SnO2 (P42/mnm) with I on 1.04% of the O sites (5.7×10²⁰ cm⁻³) (periodic array of neutral dopants, at the undoped r2SCAN lattice, site symmetry m, no spin-orbit coupling) was studied in TASK on r2SCAN geometries (remark: not checked against measurements; another form is close in energy, and other methods may prefer it), where its theoretical mean in-gap impurity-band position ⟨E_IB⟩ − E_VBM equals 0.14 eV, its theoretical minimum energy E_min of the impurity-derived gap states (vs. VBM) equals 0.05 eV, its theoretical E_top − E_VBM for the impurity band in the gap equals 0.30 eV, its filling fraction of the dopant-induced band in the gap equals 100 %, its fraction of the in-gap impurity band localized on I equals 26 % and its weight of the in-gap impurity band on the neighbors of I equals 4 %. tellurium-doped 4H-SiC (P6_3mc) with [Te_C] = 7.6×10²⁰ cm⁻³ (1.56% of that sublattice) (neutral charge state, periodic dopant images, hexagonal site coordinated by 4 Si, cell held at the pristine r2SCAN lattice, point symmetry m (Cs), SOC neglected) was studied in r²SCAN (remark: not checked against measurements; another form is close in energy, and other methods may prefer it), where its theoretical mean in-gap impurity-band position ⟨E_IB⟩ − E_VBM equals 1.90 eV, its theoretical minimum energy E_min of the impurity-derived gap states (vs. VBM) equals 1.55 eV, its theoretical E_top − E_VBM for the impurity band in the gap equals 2.05 eV, its filling fraction of the dopant-induced band in the gap equals 100 %, its fraction of the in-gap impurity band localized on Te equals 5 % and its weight of the in-gap impurity band on the neighbors of Te equals 24 %. Sn-doped MgZnO2 (Pmc2₁), 6.25% Sn_Zn, 1.3×10²¹ cm⁻³ (neutral dopants arranged periodically in an ordered alloy, fixed undoped r2SCAN cell, without spin-orbit interaction) was studied in r²SCAN (remark: not checked against measurements), where its theoretical mean in-gap impurity-band position ⟨E_IB⟩ − E_VBM equals 1.63 eV, its theoretical minimum energy E_min of the impurity-derived gap states (vs. VBM) equals 1.40 eV, its theoretical E_top − E_VBM for the impurity band in the gap equals 1.69 eV, its filling fraction of the dopant-induced band in the gap equals 100 %, its fraction of the in-gap impurity band localized on Sn equals 27 % and its weight of the in-gap impurity band on the neighbors of Sn equals 51 %. Within TASK on r2SCAN geometries, phosphorus-doped In2O3 (Ia-3) with [P_In] = 1.9×10²¹ cm⁻³ (6.25% of that sublattice) (ordered array of neutral impurities, 6 nearest-neighbor O, pure host's r2SCAN lattice, local symmetry 2, spin-orbit coupling neglected) (remark: not checked against measurements; the host is distorted throughout the cell; the valence band edge is ill-defined) is found to have a theoretical mean in-gap impurity-band position ⟨E_IB⟩ − E_VBM of 0.24 eV, a theoretical minimum energy E_min of the impurity-derived gap states (vs. VBM) of 0.12 eV, a theoretical E_top − E_VBM for the impurity band in the gap of 0.37 eV, a filling fraction of the dopant-induced band in the gap of 100 %, a fraction of the in-gap impurity band localized on P of 0.0 % and a weight of the in-gap impurity band on the neighbors of P of 67 %.